Compound; Space group; System; Functional; Remark; Result
Cu3PSe4; Pmn21; interstitial Br; r2SCAN, against HSE06's band edges; -; "EC − ED 0.50 eV; acceptor energy level EA measured from the top of the valence band 1.06 eV; energy separation between the deepest defect level and the nearest band edge 0.50 eV"
GaAl2P3; No. 9; Cr-for-Al substitution (Cr_Al); r2SCAN, against HSE06's band edges; -; "EC − ED 1.41 eV; acceptor energy level EA measured from the top of the valence band 1.45 eV; energy separation between the deepest defect level and the nearest band edge 0.88 eV"
Ge3Si; No. 115; Rh-for-Si substitution (Rh_Si); r2SCAN, against HSE06's band edges; -; "EC − ED 0.61 eV; acceptor energy level EA measured from the top of the valence band 0.66 eV; energy separation between the deepest defect level and the nearest band edge 0.30 eV"
Ca7SnN6; No. 72; Ni-for-Sn substitution (Ni_Sn); r2SCAN, against HSE06's band edges; -; "EC − ED 1.28 eV; acceptor energy level EA measured from the top of the valence band 1.60 eV; energy separation between the deepest defect level and the nearest band edge 0.80 eV"
MgZnS2; No. 115; Li at an interstitial site (Li_i); a hydrogen-like model (on r2SCAN's band mass); a hydrogen-like estimate; "EC − ED 0.06 eV; energy separation between the deepest defect level and the nearest band edge 0.06 eV"
Nb2MoO8; No. 1; Mn-for-Nb substitution (Mn_Nb); r2SCAN, against HSE06's band edges; -; "EC − ED 2.59 eV; acceptor energy level EA measured from the top of the valence band 1.52 eV; energy separation between the deepest defect level and the nearest band edge 1.52 eV; defect-related photoluminescence (PL) peak energy 0.86 eV; classical energy barrier to non-radiative capture at the defect 0.20 eV"
Cd2SnSiP4; No. 82; Rh-for-Si substitution (Rh_Si); r2SCAN, against HSE06's band edges; -; "EC − ED 1.10 eV; acceptor energy level EA measured from the top of the valence band 1.18 eV; energy separation between the deepest defect level and the nearest band edge 0.86 eV"
In3Ga5O12; No. 230; C at an interstitial site (C_i); a hydrogen-like model (on r2SCAN's band mass); a hydrogen-like estimate; EC − ED 0.01 eV
Cd5SeS4; No. 160; Sn-for-S substitution (Sn_S); r2SCAN+rVV10, against HSE06's band edges; -; "EC − ED 0.73 eV; acceptor energy level EA measured from the top of the valence band 1.50 eV; energy separation between the deepest defect level and the nearest band edge 0.73 eV"
AgHg2AlSe4; No. 121; Na at an interstitial site (Na_i); a hydrogen-like model (on r2SCAN+rVV10's band mass); a hydrogen-like estimate; "EC − ED 0.00 eV; energy separation between the deepest defect level and the nearest band edge 0.00 eV"
Ag2CdSiTeS3; No. 8; Ru-for-Ag substitution (Ru_Ag); r2SCAN, against HSE06's band edges; -; "EC − ED 0.86 eV; energy separation between the deepest defect level and the nearest band edge 0.64 eV"
wurtzite AlN; P63mc; Cr on Al's site; r2SCAN, against HSE06's band edges; -; "EC − ED 2.70 eV; acceptor energy level EA measured from the top of the valence band 3.94 eV; energy separation between the deepest defect level and the nearest band edge 2.70 eV"
BiNbO4; Pnna; Pb on Bi's site; r2SCAN, against HSE06's band edges; -; "EC − ED 3.18 eV; acceptor energy level EA measured from the top of the valence band 1.17 eV; energy separation between the deepest defect level and the nearest band edge 1.17 eV"
LaV3O9; P21/m; Ti on V's site; r2SCAN, against HSE06's band edges; -; "EC − ED 2.90 eV; acceptor energy level EA measured from the top of the valence band 1.47 eV; energy separation between the deepest defect level and the nearest band edge 1.47 eV; defect-related photoluminescence (PL) peak energy 1.86 eV; classical energy barrier to non-radiative capture at the defect 0.99 eV"
Cu6Zn3Sn3Se4S8; Cm; interstitial Cu; a hydrogen-like model (on r2SCAN's band mass); a hydrogen-like estimate; "EC − ED 0.01 eV; energy separation between the deepest defect level and the nearest band edge 0.01 eV"
B1 CaO; -; Se at an interstitial site (Se_i); r2SCAN, against HSE06's band edges; -; "EC − ED 3.89 eV; acceptor energy level EA measured from the top of the valence band 3.81 eV; energy separation between the deepest defect level and the nearest band edge 1.50 eV"
Ca11Al14O32; C2; Pd on Al's site; r2SCAN, against HSE06's band edges; -; "EC − ED 3.57 eV; acceptor energy level EA measured from the top of the valence band 2.66 eV; energy separation between the deepest defect level and the nearest band edge 2.23 eV"
moganite (SiO2); -; Cr-for-Si substitution (Cr_Si); r2SCAN, against HSE06's band edges; -; "EC − ED 5.66 eV; acceptor energy level EA measured from the top of the valence band 5.24 eV; energy separation between the deepest defect level and the nearest band edge 2.53 eV; defect-related photoluminescence (PL) peak energy 3.87 eV; classical energy barrier to non-radiative capture at the defect 2.75 eV"
BeZnGe2As4; No. 121; interstitial Be (Be_i); a hydrogen-like model (on r2SCAN's band mass); a hydrogen-like estimate; "EC − ED 0.01 eV; energy separation between the deepest defect level and the nearest band edge 0.04 eV"
Si2ON2; No. 36; S-for-N substitution (S_N); r2SCAN, against HSE06's band edges; -; "EC − ED 1.96 eV; acceptor energy level EA measured from the top of the valence band 4.65 eV; energy separation between the deepest defect level and the nearest band edge 1.96 eV"
TeSeO4; No. 46; Bi-for-Se substitution (Bi_Se); r2SCAN, against HSE06's band edges; -; "EC − ED 3.05 eV; energy separation between the deepest defect level and the nearest band edge 1.15 eV"
kesterite Cu2BeSnSe4; -; Cl at an interstitial site (Cl_i); r2SCAN, against HSE06's band edges; -; "EC − ED 0.60 eV; acceptor energy level EA measured from the top of the valence band 0.77 eV; energy separation between the deepest defect level and the nearest band edge 0.60 eV"
defect chalcopyrite HgIn2Te4; I-4; Be on In's site; r2SCAN+rVV10, against HSE06's band edges; -; "EC − ED 1.19 eV; acceptor energy level EA measured from the top of the valence band 0.12 eV; energy separation between the deepest defect level and the nearest band edge 0.12 eV"
CdZnSi2P4; No. 82; S at an interstitial site (S_i); r2SCAN, against HSE06's band edges; -; "EC − ED 1.62 eV; energy separation between the deepest defect level and the nearest band edge 0.51 eV"
cubic diamond (C); -; Al substitutional (Al_C); r2SCAN, against HSE06's band edges; -; "EC − ED 4.85 eV; acceptor energy level EA measured from the top of the valence band 1.24 eV; energy separation between the deepest defect level and the nearest band edge 1.24 eV"
CoSb2-type IrN2; -; Cu at an interstitial site (Cu_i); a hydrogen-like model (on r2SCAN's band mass); a hydrogen-like estimate; "EC − ED 0.07 eV; energy separation between the deepest defect level and the nearest band edge 0.07 eV"
AgHg2GaS4; No. 121; Na at an interstitial site (Na_i); a hydrogen-like model (on r2SCAN's band mass); a hydrogen-like estimate; "EC − ED 0.01 eV; energy separation between the deepest defect level and the nearest band edge 0.01 eV"
Cu2ZnGeTe3S; Cm; interstitial Be; r2SCAN+rVV10, against HSE06's band edges; -; "EC − ED 0.44 eV; energy separation between the deepest defect level and the nearest band edge 0.05 eV"
Ba7Sr5Mo4N16; P21; Sb on Mo's site; r2SCAN, against HSE06's band edges; -; "EC − ED 1.71 eV; acceptor energy level EA measured from the top of the valence band 1.36 eV; energy separation between the deepest defect level and the nearest band edge 1.36 eV"
InS; No. 139; H at an interstitial site (H_i); a hydrogen-like model (on r2SCAN's band mass); a hydrogen-like estimate; "EC − ED 0.00 eV; energy separation between the deepest defect level and the nearest band edge 0.00 eV"
In3AlO6; R-3; interstitial Zn; a hydrogen-like model (on r2SCAN's band mass); a hydrogen-like estimate; "EC − ED 0.03 eV; energy separation between the deepest defect level and the nearest band edge 0.12 eV"
CsBiHgSe3; No. 63; C at an interstitial site (C_i); r2SCAN+rVV10, against HSE06's band edges; -; "EC − ED 0.74 eV; acceptor energy level EA measured from the top of the valence band 1.12 eV; energy separation between the deepest defect level and the nearest band edge 0.74 eV"